Computed values

initially clean m-ZrO2(001) with 2.8 HBr/nm² adsorbed (rearranged structure), 1.07 nm^2 surface supercell by r²SCAN+rVV10 (remark: a rebuilt layer, which a real surface needn't reach; from a provisional projection) -> mean Br-Zr ICOHP for added Br bonded to 2 Zr -2.61 eV, ICOBI-derived mean bond order of Br–Zr bonds formed by added Br having 2 Zr in the first coordination shell 0.46